Formula & Space group & Method & Remark & Result \\
\hline
Fe1 In2 Li2 O5 & Cm & r²SCAN+U & the magnetic order is undecided & maximum atomic magnetic moment μ$_{max}$ 3.46 μ_B; μ_0M_s 0.00 T; energetic preference for ferromagnetism over the lowest-lying alternative ordering -1 meV per magnetic atom \\
Mo3 N4 & Pnnm & r2SCAN meta-GGA & - & maximum atomic magnetic moment μ$_{max}$ 0.78 μ_B; μ_0M_s 0.00 T; magnitude of the spin polarization at the Fermi level 0.00 %; energetic preference for ferromagnetism over the lowest-lying alternative ordering -111 meV per magnetic atom \\
Bi2 Hf1 Ni1 O6 & R3 & r²SCAN+U+rVV10 & - & maximum atomic magnetic moment μ$_{max}$ 1.70 μ_B; μ_0M_s 0.00 T; energetic preference for ferromagnetism over the lowest-lying alternative ordering -1 meV per magnetic atom \\
Mg1 O5 Ru2 & Imm2 & r2SCAN meta-GGA & - & maximum atomic magnetic moment μ$_{max}$ 0.99 μ_B; μ_0M_s 0.00 T; magnitude of the spin polarization at the Fermi level 0.00 %; energetic preference for ferromagnetism over the lowest-lying alternative ordering -68 meV per magnetic atom \\
B1 Fe3 V6 & Cmcm & r2SCAN meta-GGA & - & maximum atomic magnetic moment μ$_{max}$ 2.60 μ_B; μ_0M_s 0.07 T; magnitude of the spin polarization at the Fermi level 11 % \\
Bi2 O5 Ru1 & P2$_{1}$/c & r2SCAN meta-GGA & - & maximum atomic magnetic moment μ$_{max}$ 1.06 μ_B; μ_0M_s 0.00 T; energetic preference for ferromagnetism over the lowest-lying alternative ordering -88 meV per magnetic atom \\
Fe4Ge3 & P-4m2 & r2SCAN meta-GGA & the magnetic order is undecided & maximum atomic magnetic moment μ$_{max}$ 2.80 μ_B; μ_0M_s 1.21 T; magnitude of the spin polarization at the Fermi level 3 %; energetic preference for ferromagnetism over the lowest-lying alternative ordering 0.0 meV per magnetic atom \\
C2 Cr1 La1 & P6$_{3}$/mmc & r2SCAN meta-GGA & - & maximum atomic magnetic moment μ$_{max}$ 1.55 μ_B; μ_0M_s 0.00 T; magnitude of the spin polarization at the Fermi level 0.00 %; energetic preference for ferromagnetism over the lowest-lying alternative ordering -83 meV per magnetic atom \\
BiOsTcO6 & P-31c & r2SCAN meta-GGA & - & maximum atomic magnetic moment μ$_{max}$ 1.60 μ_B; μ_0M_s 0.00 T; energetic preference for ferromagnetism over the lowest-lying alternative ordering -140 meV per magnetic atom \\
Cu1 O3 Si1 & Pbca & r²SCAN+U+rVV10 & - & maximum atomic magnetic moment μ$_{max}$ 0.76 μ_B; μ_0M_s 0.00 T; energetic preference for ferromagnetism over the lowest-lying alternative ordering -1 meV per magnetic atom \\
TiMnFeGa & F-43m & optB88-vdW & - & maximum atomic magnetic moment μ$_{max}$ 1.64 μ_B; μ_0M_s 0.45 T; magnitude of the spin polarization at the Fermi level 94 %; energetic preference for ferromagnetism over the lowest-lying alternative ordering 35 meV per magnetic atom \\
PrY3H6 & P-3m1 & r²SCANh & 4f moments left out; the magnetic order is undecided & maximum atomic magnetic moment μ$_{max}$ 0.16 μ_B; μ_0M_s 0.00 T; energetic preference for ferromagnetism over the lowest-lying alternative ordering -19 meV per magnetic atom \\